r2SCAN+SOC run on SrScIn (space group No. 129), (100) surface plane, d_slab = 7.4 Å finished: DOS near EF (about ±0.2 eV) = 0.862 states/eV per atom